Calculated properties

compound, symmetry, case, method, out-of-plane strain normal to (0001) [%]
2H-AgGaO₂, -, -3.6% biaxial strain in the (0001) plane, DFT (PBE), 1.290
MoRu, "P-6m2, no. 187", +1.2% biaxial strain in the (0001) plane, DFT (PBEsol), -0.782
Ge₂SbGaTe₅, "P3m1, no. 156", +3% biaxial strain in the (0001) plane, rev-vdW-DF2, -3.680
ordered W₀.₅Mo₀.₅Se₂, "P-6m2, no. 187", -0.8% biaxial strain in the (0001) plane, PBE+D3(BJ), 0.335
MnSiSb₂, "P3m1, no. 156", +1.5% biaxial strain in the (0001) plane, DFT-LDA, -1.050
Ba2BiTaO6, R-3, -2% biaxial strain in the (0001) plane, DFT (PBE), 2.240
Ga₂B₃N₄As, "R3m, no. 160", -1.2% biaxial strain in the (0001) plane, PBE+D3(BJ), 0.045
Bi₃SbTe₆, "R3m, no. 160", -1% biaxial strain in the (0001) plane, r²SCAN+D3(BJ), 1.155